Computed values

amorphous InZnO_x (In/Zn = 1/3), 12 non-hydroxyl O atoms (those within 4 Å of the defect) at interstitial H (charge -1; as a hydroxyl; nearest metals Zn at 2.2 Å, Zn at 2.4 Å, Zn at 2.5 Å, Zn at 2.5 Å and Zn at 2.6 Å) | r²SCAN (remark: not checked against measurements; a learned potential made the glass; it may ionize in a larger cell; metals trap two of the electrons, and in HSE06 such forms are almost never as stable as charge +1; without the cell's charged background, about 0.2 eV higher per unit of positive charge) | mean O 1s binding energy shift in the initial-state approximation, relative to the same atoms without the defect: -0.20 eV
amorphous oxide with a metal composition of In:Ga:Zn = 2:1:2, 13 non-hydroxyl O atoms (those within 4 Å of the defect) at interstitial H (charge +1; as a hydroxyl; nearest metals In at 2.6 Å, In at 2.7 Å, Ga at 2.7 Å, In at 2.8 Å and In at 3.0 Å) | r²SCAN (remark: not checked against measurements; a learned potential made the glass; without the cell's charged background, about 0.2 eV higher per unit of positive charge) | mean O 1s binding energy shift in the initial-state approximation, relative to the same atoms without the defect: 0.13 eV
amorphous InGaO_x (In/Ga = 1/5), 11 O atoms (those within 4 Å of the defect) at interstitial H (charge -1; as H on metal; nearest metals In at 1.8 Å, Ga at 2.5 Å, Ga at 2.7 Å, Ga at 2.9 Å and Ga at 3.0 Å) | r²SCAN (remark: not checked against measurements; a learned potential made the glass; usually not the lowest form at this charge; without the cell's charged background, about 0.2 eV higher per unit of positive charge) | mean O 1s binding energy shift in the initial-state approximation, relative to the same atoms without the defect: -0.13 eV
amorphous oxide with a metal composition of In:Ga:Zn = 2:3:1, 11 O atoms (those within 4 Å of the defect) at an O vacancy holding one H (charge +1; as H on metal; the missing O was bonded to 3 In; nearest metals In at 2.0 Å, In at 2.1 Å, In at 2.4 Å, Ga at 3.1 Å and Zn at 3.3 Å) | r²SCAN (remark: not checked against measurements; a learned potential made the glass; without the cell's charged background, about 0.2 eV higher per unit of positive charge) | mean O 1s binding energy shift in the initial-state approximation, relative to the same atoms without the defect: 0.12 eV
amorphous InGaO_x (In/Ga = 3/1), 13 O atoms (those within 4 Å of the defect) at an O vacancy (charge +2; the missing O was bonded to 4 In; nearest metals In at 2.2 Å, In at 2.4 Å, In at 2.7 Å, In at 2.7 Å and In at 3.3 Å) | r²SCAN (remark: not checked against measurements; a learned potential made the glass; includes a lasting rearrangement of the glass; without the cell's charged background, about 0.2 eV higher per unit of positive charge) | mean O 1s binding energy shift in the initial-state approximation, relative to the same atoms without the defect: 0.04 eV
amorphous GaZnO_x (Ga/Zn = 1/1), 13 non-hydroxyl O atoms (those within 4 Å of the defect) at interstitial H (charge -1; as a hydroxyl; nearest metals Zn at 2.4 Å, Zn at 2.4 Å, Zn at 2.5 Å, Zn at 2.6 Å and Ga at 2.7 Å) | r²SCAN (remark: not checked against measurements; a learned potential made the glass; metals trap two of the electrons; includes a lasting rearrangement of the glass; without the cell's charged background, about 0.2 eV higher per unit of positive charge) | mean O 1s binding energy shift in the initial-state approximation, relative to the same atoms without the defect: -0.11 eV
amorphous InZnO_x (In/Zn = 2/1), 22 non-hydroxyl O atoms (those within 4 Å of the defect) at an O vacancy holding two H (charge +2; as one H on metal and a hydroxyl; the missing O was bonded to 2 In and 2 Zn; nearest metals Zn at 2.2 Å, In at 2.2 Å, Zn at 2.3 Å, In at 2.6 Å and In at 2.9 Å) | r²SCAN (remark: not checked against measurements; a learned potential made the glass; includes a lasting rearrangement of the glass; without the cell's charged background, about 0.2 eV higher per unit of positive charge) | mean O 1s binding energy shift in the initial-state approximation, relative to the same atoms without the defect: 0.11 eV
amorphous oxide with a metal composition of In:Ga:Zn = 4:1:1, 10 non-hydroxyl O atoms (those within 4 Å of the defect) at interstitial H (charge -1; as a hydroxyl; nearest metals In at 2.5 Å, In at 2.5 Å, Zn at 2.5 Å, In at 2.8 Å and In at 3.0 Å) | r²SCAN (remark: not checked against measurements; a learned potential made the glass; metals trap two of the electrons, and in HSE06 such forms are almost never as stable as charge +1; includes a lasting rearrangement of the glass; without the cell's charged background, about 0.2 eV higher per unit of positive charge) | mean O 1s binding energy shift in the initial-state approximation, relative to the same atoms without the defect: 0.13 eV
InGaZnO<sub>4</sub> (amorphous, quench rate = 3 K/ps), 15 O atoms (those within 4 Å of the defect) at an O vacancy with one H 2.2 Å away (charge -1; as H on metal; the missing O was bonded to 1 In, 1 Ga and 2 Zn; the metals nearest to the vacant site are Ga at 1.7 Å, Zn at 1.8 Å, Zn at 2.3 Å, In at 2.4 Å and Zn at 2.9 Å) | r²SCAN (remark: not checked against measurements; a learned potential made the glass; metals trap two of the electrons, and in HSE06 such forms are almost never as stable as charge +1; without the cell's charged background, about 0.2 eV higher per unit of positive charge) | mean O 1s binding energy shift in the initial-state approximation, relative to the same atoms without the defect: -0.07 eV